compound	space group	system	method	VBM depth below vacuum [eV]
MgHf2N2Se2	R-3m	(01-15) surface	r²SCAN+rVV10	5.37
Br2 Cd3 Te2	P$\bar{4}$m2, #115	(001)-oriented surface	r²SCAN+rVV10	6.55